Simulation summary

N diffusion along the Σ5(310)[001] STGB in fcc Rh by GGA-PBEsol (remark: the same calculation in r2SCAN missed its lab check) → segregation energy relative to the most stable site in bulk Rh (negative = favourable) -1.31 eV
diffusion of Cl along the coincidence interface between Rh(111) and N-terminated TiN(111), 16:13 coincidence cell, rotation angle 13.9°, TiN strained by -0.4% and -0.4% by r²SCAN (remark: this method missed its lab check; an idealized interface) → segregation energy relative to the most stable site in bulk Rh (negative = favourable) -1.53 eV